PBE gives Cu2ScAlO4 [P-3m1] a G_Hill of 54.48 GPa, a Young's modulus (Voigt–Reuss–Hill average) of 145.4 GPa, a second-order elastic constant C11 of 214.5 GPa, a second-order elastic constant C12 of 74.91 GPa and a second-order elastic constant C13 of 94.66 GPa.
PET-OMAD-S (machine-learned potential) predicts that Zn7SeTe6 [R-3m] has a G_Hill of 24.90 GPa, a Young's modulus (Voigt–Reuss–Hill average) of 66.02 GPa, a second-order elastic constant C11 of 93.07 GPa, a second-order elastic constant C12 of 45.65 GPa, a second-order elastic constant C13 of 50.89 GPa and a second-order elastic constant C33 of 86.54 GPa.
r2SCAN predicts that C15 HfZn2 [Fd-3m] has a G_Hill of 68.21 GPa, a Young's modulus (Voigt–Reuss–Hill average) of 172.4 GPa, a second-order elastic constant C11 of 209.8 GPa, a second-order elastic constant C12 of 77.31 GPa, a second-order elastic constant C44 of 69.55 GPa and a polycrystalline Poisson's ratio ν (Hill average) of 0.264.
PET-OMat-S (machine-learned potential) gives MnHgTe2 [R3m, rhombohedral] (remark: not the ground state) a G_Hill of 12.47 GPa, a Young's modulus (Voigt–Reuss–Hill average) of 33.43 GPa, a second-order elastic constant C11 of 56.10 GPa, a second-order elastic constant C12 of 27.37 GPa, a second-order elastic constant C13 of 22.90 GPa and a second-order elastic constant C33 of 56.14 GPa.
PBE predicts that NiF2 [P42/mnm] (on the lattice of MnF2) has a G_Hill of 27.44 GPa, a Young's modulus (Voigt–Reuss–Hill average) of 65.87 GPa, a maximum spin magnetic moment on a single atom of 1.690 μ_B, a polycrystalline Poisson's ratio ν (Hill average) of 0.200 and a longitudinal sound velocity v_l (polycrystalline) of 4.314 km/s. Experimentally, unstrained NiF2 (rutile, P42/mnm) has a shear modulus of 45.9 GPa (300 K, Hill average from single-crystal elastic constants, ultrasonic pulse), an ordered moment of 2 μB (for Ni), a Poisson's ratio of 0.331 (300 K, Hill average from single-crystal elastic constants, ultrasonic pulse) and a longitudinal speed of sound of 6.147 km/s (300 K, isotropic Hill average from single-crystal elastic constants, ultrasonic pulse).
PET-OMAD-S (machine-learned potential) predicts that AuCuAg [I4mm, tetragonal] has a G_Hill of 39.16 GPa, a Young's modulus (Voigt–Reuss–Hill average) of 107.4 GPa, a second-order elastic constant C11 of 201.0 GPa, a second-order elastic constant C12 of 101.2 GPa, a second-order elastic constant C13 of 124.0 GPa and a second-order elastic constant C33 of 157.9 GPa.
PET-OMAD-S (machine-learned potential) predicts that Al3Cu3Ir2 [P-6m2, hexagonal] has a G_Hill of 40.01 GPa, a Young's modulus (Voigt–Reuss–Hill average) of 110.9 GPa, a second-order elastic constant C11 of 250.5 GPa, a second-order elastic constant C12 of 174.2 GPa, a second-order elastic constant C13 of 80.60 GPa and a second-order elastic constant C33 of 288.8 GPa.
PET-MAD-S 1.6 (machine-learned potential) gives TiWO4 [Cmmm, orthorhombic] a G_Hill of 88.18 GPa and a Young's modulus (Voigt–Reuss–Hill average) of 235.8 GPa.